Simulation summary

Cs4Hf3Se14 (No. 15) by r2SCAN+rVV10 -> magnetization M 0.0 μ_B/atom
Rb2S2 (dirubidium disulfide) (No. 189) by r2SCAN+rVV10 -> magnetization M 0.0 μ_B/atom
CaAuAs (No. 109) by DFT-r2SCAN -> magnetization M 0.0 μ_B/atom
CoV2S4 (Fd-3m) by DFT-r2SCAN -> magnetization M 0.1 μ_B/atom